DFT results

DFT-r2SCAN gives Mg2 O8 P2 Sr1 (#148) (using the BaMg2P2O8 cell parameters) a lowest zone-center optical phonon frequency (negative if imaginary) of 37.15 cm^-1, an average high-frequency dielectric constant of 2.644, a long-wavelength index of refraction (isotropic average) of 1.626 and an extraordinary minus ordinary refractive index of 0.000.